Computed values

PBEsol ΔSCF on r2SCAN+rVV10 geometries predicts that a surface Zr atom (bonded to 6 O, and to N of the adsorbate; 1.3 Å below the adsorbate-free surface's top heavy atom) beside the adsorbed product of the step O-H* + O-Hf(NEtMe)3* → (O)2Hf(NEtMe)2* + HNEtMe (earlier: Hf(NEtMe)4 binds at O-H and loses NEtMe as HNEtMe) on hydroxylated (-111) surface of monoclinic ZrO2 with 4.5 bridging OH groups per nm² (adsorption density 0.75 nm⁻²) (remark: its lab check passed, but had no case like this; the product may have lower forms; less sure for a transition metal in a compound) has a Zr 3d5/2 CLS relative to the substrate component of -0.10 eV.